{"formula": "4H-SiC", "case": "arsenic substituting for carbon, 4H phase, 1×10²⁰ cm⁻³ defects on C h sites, charge state +1, without free-carrier scattering, orientationally averaged", "xc": "r2SCAN + T-matrix and Boltzmann transport", "remark": "this method missed its lab check on dopants that give free carriers", "lattice thermal conductivity at 300 K (with only the defect's mass change) [W/(m K)]": 198}